DFT results

EuPdH3 (space group Pm-3m) by DFT (r2SCAN) => maximum magnetic moment on an individual atom 6.74 μB, magnetization 1.49 T, modulus of the electron spin polarization P(E_F) 50 %, energy change from FM to the most stable non-FM ordering 6 meV per magnetic atom
LiMnN2 (space group I-42d) by DFT (r2SCAN) => maximum magnetic moment on an individual atom 1.48 μB, magnetization 0.00 T, modulus of the electron spin polarization P(E_F) 0.0 %, energy change from FM to the most stable non-FM ordering -8 meV per magnetic atom
FeCo2Ni2Al3 (space group Fmmm) by DFT (r2SCAN) => maximum magnetic moment on an individual atom 3.07 μB, magnetization 0.76 T, modulus of the electron spin polarization P(E_F) 15 %, energy change from FM to the most stable non-FM ordering 91.7 meV per magnetic atom
Sc4HgF2 (space group P-3m1) by DFT (r2SCAN) => maximum magnetic moment on an individual atom 0.32 μB, magnetization 0.00 T, modulus of the electron spin polarization P(E_F) 0.0 %, energy change from FM to the most stable non-FM ordering -6 meV per magnetic atom
O9V4 (space group Cm) by DFT (r2SCAN) => maximum magnetic moment on an individual atom 0.96 μB, magnetization 0.17 T, energy change from FM to the most stable non-FM ordering 103 meV per magnetic atom
Br4CsFe (space group I41/a) by r²SCAN+rVV10 => maximum magnetic moment on an individual atom 3.78 μB, magnetization 0.00 T, energy change from FM to the most stable non-FM ordering -4 meV per magnetic atom
Ba2CrO4 (space group P21/m) by DFT (PBE) => maximum magnetic moment on an individual atom 1.39 μB, magnetization 0.00 T, energy change from FM to the most stable non-FM ordering -1 meV per magnetic atom
CaF6Fe2 (space group C2/m) by r²SCAN+U (remark: the magnetic order is undecided) => maximum magnetic moment on an individual atom 3.48 μB, magnetization 0.77 T, energy change from FM to the most stable non-FM ordering 0.0 meV per magnetic atom
As5VZr3 (space group P63/mcm) by DFT (r2SCAN) => maximum magnetic moment on an individual atom 1.80 μB, magnetization 0.00 T, modulus of the electron spin polarization P(E_F) 0.0 %, energy change from FM to the most stable non-FM ordering -196 meV per magnetic atom
ZrTaIr6B2 (space group Fm-3m) by DFT (r2SCAN) => maximum magnetic moment on an individual atom 0.22 μB, magnetization 0.03 T, modulus of the electron spin polarization P(E_F) 20 %, energy change from FM to the most stable non-FM ordering 1 meV per magnetic atom
Cl6OsRb (space group P4/nmm) by r²SCAN+rVV10 => maximum magnetic moment on an individual atom 1.55 μB, magnetization 0.00 T, energy change from FM to the most stable non-FM ordering -33 meV per magnetic atom
H3MnZr (space group Cmcm) by DFT (PBE) => maximum magnetic moment on an individual atom 0.72 μB, magnetization 0.00 T, modulus of the electron spin polarization P(E_F) 0.0 %, energy change from FM to the most stable non-FM ordering -6 meV per magnetic atom
GeLaTi (space group I4/mmm) by DFT (PBE) => maximum magnetic moment on an individual atom 0.77 μB, magnetization 0.26 T, modulus of the electron spin polarization P(E_F) 19 %, energy change from FM to the most stable non-FM ordering 0.0 meV per magnetic atom
Fe3O6V (space group C2/m) by r²SCAN+U => maximum magnetic moment on an individual atom 3.96 μB, magnetization 0.16 T, modulus of the electron spin polarization P(E_F) 100 %, energy change from FM to the most stable non-FM ordering -195 meV per magnetic atom
CaFe2Li2O10Zn5 (space group P1) by DFT (r2SCAN) (remark: the magnetic order is undecided) => maximum magnetic moment on an individual atom 3.68 μB, magnetization 0.00 T, energy change from FM to the most stable non-FM ordering 0.0 meV per magnetic atom
Sr2Mn2BiAs3 (space group Imm2) by DFT (r2SCAN) => maximum magnetic moment on an individual atom 3.98 μB, magnetization 0.00 T, energy change from FM to the most stable non-FM ordering -415 meV per magnetic atom
AlNb6Sn (space group Pm-3) by DFT (r2SCAN) => maximum magnetic moment on an individual atom 0.11 μB, magnetization 0.11 T, modulus of the electron spin polarization P(E_F) 6 %, energy change from FM to the most stable non-FM ordering 1 meV per magnetic atom
IrK2MnO6 (space group Fm-3m) by r²SCAN+U => maximum magnetic moment on an individual atom 3.07 μB, modulus of the electron spin polarization P(E_F) 34 %, energy change from FM to the most stable non-FM ordering 26.9 meV per magnetic atom
Gd2H2N (space group P-3m1) by DFT (r2SCAN) => maximum magnetic moment on an individual atom 6.90 μB, magnetization 0.00 T, modulus of the electron spin polarization P(E_F) 0.0 %, energy change from FM to the most stable non-FM ordering -1 meV per magnetic atom
AgCs2F6 (space group I4/mmm) by r²SCAN+rVV10 (remark: the magnetic order is undecided) => maximum magnetic moment on an individual atom 0.37 μB, magnetization 0.00 T, energy change from FM to the most stable non-FM ordering -1 meV per magnetic atom
AgCl8Na4V (space group Cmmm) by r²SCAN+rVV10 (remark: the magnetic order is undecided) => maximum magnetic moment on an individual atom 1.78 μB, magnetization 0.00 T, energy change from FM to the most stable non-FM ordering 0.0 meV per magnetic atom
Cr3F8 (space group Pm) by r²SCAN+U => maximum magnetic moment on an individual atom 2.87 μB, magnetization 0.00 T, energy change from FM to the most stable non-FM ordering -83 meV per magnetic atom
LiMnTe2 (space group P3m1) by DFT (r2SCAN) (remark: the magnetic order is undecided) => maximum magnetic moment on an individual atom 4.20 μB, magnetization 0.39 T, modulus of the electron spin polarization P(E_F) 48 %, energy change from FM to the most stable non-FM ordering 1 meV per magnetic atom
Co8Fe5Ge3 (space group Pm-3m) by DFT (r2SCAN) => maximum magnetic moment on an individual atom 3.19 μB, magnetization 1.75 T, modulus of the electron spin polarization P(E_F) 65 %, energy change from FM to the most stable non-FM ordering 124.4 meV per magnetic atom